Q: What does GGA-PBEsol give for calcite-type FeCO₃ (in the unit cell of MnCO₃)?
A: The theoretical band gap Eg is 0.00 eV.

Task: estimate the GW (G0W0@LDA) result for rock-salt RbI in Fm3̄m.
Answer: theoretical band gap Eg 5.87 eV
When RbI (Fm-3m) is measured, the band gap is 6.37 eV.

Q: What does GW (G0W0@PBE) give for ordered Na₂MgSe₀.₅S₁.₅ in Fmm2 (+4.5% [010] uniaxial strain)?
A: The theoretical band gap Eg is 4.14 eV.

Q: What does rSCAN give for Pt₂Si in P6₃/mmc (at a pressure of 16 GPa)?
A: The theoretical band gap Eg is 0.00 eV.

Task: estimate the HSE06@PBE result for Ba₂CaWS₆ in I4/m (under biaxial strain of +1% in the (100) plane).
Answer: theoretical band gap Eg 1.17 eV

Task: estimate the GGA-PBE result for GaY4N5 in R3m.
Answer: theoretical band gap Eg 0.91 eV

Q: What does GGA-PBE give for ScMo2Cr in P2/m (+2% biaxial strain in the (100) plane, other dimensions held)?
A: The theoretical band gap Eg is 0.00 eV.

Q: What does HSE03 give for Ag₃TaSe₂Te₂ in Cmm2?
A: The theoretical band gap Eg is 1.80 eV.

Q: What does GLLB-SC give for ordered PbZr₀.₅Ti₀.₅O₃ in P4mm (under biaxial strain of -2% in the (100) plane)?
A: The theoretical band gap Eg is 4.03 eV.

Q: What does GGA-PBEsol give for Mn3WP2As2 in Pm (+1.2% biaxial strain in the (001) plane)?
A: The theoretical band gap Eg is 0.00 eV.

Q: What does GGA-PBEsol give for Fe₃Co₂Ni₇ in Amm2 (+1% [001] uniaxial strain)?
A: The theoretical band gap Eg is 0.00 eV.

Q: What does GW (G0W0@PBE) give for Li₂O in Fm3̄m (under biaxial strain of +2.4% in the (110) plane)?
A: The theoretical band gap Eg is 7.17 eV.
When unstrained Li2O (Fm-3m) is measured, the band gap is 8.0 eV (single crystal).